First-principles data

Formula & Case & Functional & Remark & Activation energy for molecular desorption from the Arrhenius equation at 250 °C [eV] & log10 of the pre-exponential factor for molecular desorption in s⁻¹ at 250 °C & Decadic logarithm of the molecular desorption rate constant in s⁻¹ at 150 °C & Decadic logarithm of the molecular desorption rate constant in s⁻¹ at 250 °C & Decadic logarithm of the molecular desorption rate constant in s⁻¹ at 350 °C \\
\hline
bare W(110) & bis(cyclopentadienyl)dihydridomolybdenum adsorbed on a full inhibitor layer of (dimethylamino)trimethylsilane (bound by SiMe3(NMe2) → SiC5H14N* + ½ H2; 2.0 per nm²), less one molecule per cell,, 1.48 nm² cell & transition-state theory on r²SCAN+rVV10 & not checked against measurements; with estimated vibrations & 4.59 & 17.9 & -36.7 & -26.3 & -19.2 \\